DFT results

Formula  Space group  System  Theory  Remark  Result  observed
(11-20) CuInSSe surface  R3m, rhombohedral  slab thickness = 6.0 Å  PBE  -  ionization potential 4.93 eV  -
GeSb2SeTe3  -  selenium-site iodine (I_Se) in a sheet, site fraction 1/4  PBE  -  calculated widest gap near the Fermi level 0.714 eV; calculated gap between filled and empty levels 0.000 eV  -
TiTa2Nb3N6  P3m1, trigonal  nitrogen-site chlorine (Cl_N) (site 5 of 6), Cl doping level: 16.7%  PBEsol  -  density of states within about 0.4 eV of the Fermi level 0.356 states/eV per atom  -
ordered In0.8Ga0.2As0.4Sb0.6  Cm, monoclinic  -  PBEsol  without LO-TO splitting  highest zone-center phonon frequency 232 cm⁻¹  -
(10-10) wurtzite GaAs surface  P6_3mc, hexagonal  slab thickness = 3.5 Å  PBEsol  -  electron affinity 3.59 eV  GaAs (F-43m): electron affinity 4.07 eV (300 K)
(111) PdCd3 surface  Pm-3m, cubic  slab thickness = 7.2 Å  MACE-MPA-0 (machine-learned potential)  -  surface energy 0.55 J/m²  -
rhombohedral GaF3  -  fluorine-site sulfur (S_F), S doping level: 4.17%  HSE06@PBE  -  calculated gap between filled and empty levels 2.935 eV; net spin moment of the cell 1 μB; largest spin moment on one atom 0.482 μB  -
Mg2CuAg3  R-3m, rhombohedral  -  LDA  -  density 7.155 g/cm³; mean distance to the nearest neighbour 2.691 Å; lattice constant a 5.356 Å; lattice constant c 12.21 Å; mean distance from Cu to its 6 nearest neighbours 2.556 Å; mean distance from Ag to its 6 nearest neighbours 2.637 Å  -
(110) ordered Sc0.75In0.25N surface  P4/mmm, tetragonal  slab thickness = 9.1 Å  LDA  doubtful: it includes the strain energy of another functional's geometry  surface energy 1.43 J/m²  -
Pd2GeSi  Pmn21  (100) surface, 5.2 Å film  PBE  -  density of states within about 0.2 eV of the Fermi level 0.386 states/eV per atom  -
SnSi2  Imm2  (010) surface, 6.2 Å film, hydrogen-capped  PBEsol  -  electron affinity 3.79 eV  -
L10 NiPt  P4/mmm  (110) surface, 5.7 Å film  WC  -  net magnetic moment 0.56 μB per atom  -
MoFeAl  I4mm  (100) surface, 7.1 Å film  RPBE  doubtful  density of states within about 0.2 eV of the Fermi level 0.948 states/eV per atom  -
K6Si2O7  P21/c  neutral H interstitial, 30-atom cell, from the pure elements  WC  doubtful: it includes the strain energy of another functional's geometry  formation energy 2.05 eV  -
(111) L12 AuTi3 surface  -  slab thickness = 9.3 Å  PBEsol  -  surface energy 2.02 J/m²  -
La6In2CO  P4/mmm, tetragonal  oxygen-site selenium (Se_O), site fraction 1/4  PBE  -  substitution energy 3.23 eV  -
LuSc3Os8  P3m1  -  PBE  -  formation energy -0.36 eV per atom  -
MnAu2  I4/mmm  -  PBE  -  density of states within about 0.2 eV of the Fermi level 0.298 states/eV per atom; mean Fermi velocity 8.472 10⁵ m/s; spin polarisation near the Fermi level -1.07 %; largest spin moment on one atom 3.877 μB  ordered moment 3.04 μB (tetragonal, for Mn, 290 K)
Sn2Ge4Se3Te3  Cm  -  PBEsol  doubtful  lattice constant a 7.131 Å; lattice constant c 7.326 Å  -
(11-20) ordered AlP0.4As0.6 surface  R3m, rhombohedral  slab thickness = 6.0 Å  PBE  -  ionization potential 5.42 eV  -
pyrite-type IrO2  -  -  LDA  -  density of states within about 0.4 eV of the Fermi level 0.608 states/eV per atom  -
Ga2AlPAs2  P3m1, trigonal  arsenic-site selenium (Se_As) (next to 4 Ga), site fraction 1/8  PET-OMat-S (machine-learned potential)  -  substitution energy -0.08 eV  -
(100) ordered Si1.5Ge0.5C surface  I-4m2, tetragonal  slab thickness = 9.8 Å  PBEsol+D3(BJ)  -  calculated band gap 0.00 eV  -
ordered Hf0.25Zr0.75O2  Pmm2, orthorhombic  neutral oxygen vacancy (V_O) (site 1 of 6), 24-atom simulation cell  LDA  -  mean outward shift of the defect site's first shell of neighbours -0.055 Å; largest shift of a host atom 0.142 Å  -